Calculations on Mg$_2$Ge$_2$As$_3$P in C2 with r2SCANh yield a formation energy of -0.4 eV/atom. Calculations on the (11-21) surface of Ti3NbAl2 in P-3m1 with r²SCAN yield a work function of 3.9 eV. Calculations on SrY2O4 in Pnma with the study of doping limits (r2SCAN, against HSE06's band edges) yield a n-type doping limit below the conduction-band bottom of 0.34 eV and a p-type doping limit above the valence-band top of 0.78 eV. Calculations on trigonal TbFe2Al in P-3m1, trigonal with r²SCAN (remark: 4f levels left out) yield a calculated band gap of 0.0 eV. Calculations on aluminium antimonate (AlSbO$_4$) in Cmmm with RPA on RPBE's orbitals, for r2SCAN's lowest face yield a surface energy by the RPA of 0.82 J/m². Calculations on tetragonal ZrOS in P4/nmm with r²SCAN yield a formation energy of -2.8 eV/atom. With r²SCAN, we obtain for Hf$_6$Ni$_7$Ga$_{16}$ in Fm$\bar{3}$m a bulk modulus of 144 GPa. With r2SCAN+rVV10, against HSE06's band edges, we obtain for a substitutional Ge impurity at the As site (Ge$_\text{As}$) in Al$_2$SbAs in I$\bar{4}$2d a defect's deepest level, from the nearer band edge of 0.08 eV and a dopant acceptor level above the valence-band top of 0.08 eV.